With LDA, we obtain for InGa2As3 (P3m1, no. 156) a V/N of 23.8 Å3/atom.
With PET-OMat-S (machine-learned potential), we obtain for Ru2CoPdSi8 (R3m) an enthalpy of formation of -0.32 eV atom⁻¹.
With PBE, we obtain for CuFeC2O6 (R-3, no. 148) (biaxial ε∥ = -0.75%, (0001) plane) an a of 4.679 Å, a c of 15.46 Å, a mass per unit volume of 4.069 g/cm³, a mean NN distance of 1.464 Å, a shortest bond length from Fe to its first coordination sphere of 2.082 Å and a distance from iron to the furthest atom in its first coordination sphere of 2.082 Å.
With PBE, we obtain for CrV3O6 (R3m) a density of electronic states g(E) within roughly 0.2 eV on either side of the Fermi level of 0.454 states/eV per atom.
With rigid-ion Morse (force field), we obtain for Zn4SnSiO8 (I-4, no. 82) a bulk elastic modulus of 121 GPa.
With PBEsol, we obtain for ScBa2Cu3O7 (Pmmm, no. 47) (P = 8 GPa) a V/N of 12.0 Å3/atom.
Calculations on Hf2TiVN4 (P2/m) (-2.4% biaxial strain in the (001) plane) with HSEsol yield a computed band gap of 0.00 eV.
With PET-MAD-S 1.6 (machine-learned potential), we obtain for Cs2Cd2Sb2SeS5 (Cm, no. 8) an enthalpy of formation of -0.80 eV atom⁻¹.